{"formula": "CsYZnTe3", "sg": "Cmcm", "xc": "DFT-r2SCAN", "high-frequency dielectric constant ε∞ (r2SCAN)": 6.07}
{"formula": "YAl3O6", "sg": "C2/c", "xc": "DFT-r2SCAN", "high-frequency dielectric constant ε∞ (r2SCAN)": 3.26}
{"formula": "W3MoSe8", "sg": "P-6m2", "xc": "DFT-r2SCAN", "high-frequency dielectric constant ε∞ (r2SCAN)": 12.00}
{"formula": "Cd2TeSe", "sg": "P-4m2", "xc": "DFT-r2SCAN", "high-frequency dielectric constant ε∞ (r2SCAN)": 7.11}
{"formula": "spinel Y2MgTe4", "xc": "DFT-r2SCAN", "high-frequency dielectric constant ε∞ (r2SCAN)": 6.78}
{"formula": "RbBiO2", "sg": "C2/c", "xc": "DFT-r2SCAN", "high-frequency dielectric constant ε∞ (r2SCAN)": 3.70}
{"formula": "sodium tetrafluoroaluminate", "sg": "Cmcm", "xc": "DFT-r2SCAN", "high-frequency dielectric constant ε∞ (r2SCAN)": 1.83}
{"formula": "RbBiSiS4", "sg": "P21/c", "xc": "DFT-r2SCAN", "high-frequency dielectric constant ε∞ (r2SCAN)": 5.56}